According to PBEsol+D3, CaCuBi in Pnma, no. 62 (remark: doubtful: it includes the strain energy of another functional's geometry) has a ΔE (vs. P63/mmc phase) of -5.32 meV atom⁻¹.
According to SevenNet-0 (machine-learned potential), B1-MoN has a ΔE (vs. P63/mmc phase) of 237.6 meV atom⁻¹.
According to MS1, CaHgGe in Pnma (remark: doubtful: it includes the strain energy of another functional's geometry) has a ΔE (vs. P63/mmc phase) of 7.86 meV atom⁻¹.
According to r²SCAN-L, CaTl<sub>2</sub>Bi<sub>2</sub> in I4/mmm, no. 139 (remark: doubtful: it includes the strain energy of another functional's geometry) has a ΔE (vs. P63/mmc phase) of -27.14 meV atom⁻¹.
At the PET-MAD-S 1.6 (machine-learned potential) level, ZnTe in P6<sub>3</sub>/mmc, no. 194 (relaxed from the NiAs structure type) shows a ΔE (vs. P63/mmc phase) of 126.0 meV atom⁻¹.
According to LDA, rock-salt HfN in Fm-3m (remark: doubtful: it includes the strain energy of another functional's geometry) has a ΔE (vs. P63/mmc phase) of -36.15 meV atom⁻¹.
At the PBEsol level, D03 Mn<sub>3</sub>Ga in Fm-3m, no. 225 (remark: not the ground state) shows a ΔE (vs. P63/mmc phase) of -1.32 meV atom⁻¹ and a Hill-averaged Poisson ratio of 0.330.
According to LDA, LiS in Fm-3m, no. 225 (remark: doubtful: it includes the strain energy of another functional's geometry) has a ΔE (vs. P63/mmc phase) of 380.0 meV atom⁻¹.
At the MACE-MPA-0 (machine-learned potential) level, LiO in Fm-3m, no. 225 shows a ΔE (vs. P63/mmc phase) of 360.2 meV atom⁻¹.
At the HSE06 level, tiemannite (HgSe) (remark: doubtful: it includes the strain energy of another functional's geometry) shows a ΔE (vs. P63/mmc phase) of -120.5 meV atom⁻¹.
According to RPA@r²SCAN, Re<sub>2</sub>GaC in C2/m, no. 12 has a ΔE (vs. P63/mmc phase) of -10.44 meV atom⁻¹.
According to LDA, PdTe in P63mc (remark: doubtful: it includes the strain energy of another functional's geometry) has a ΔE (vs. P63/mmc phase) of 308.4 meV atom⁻¹.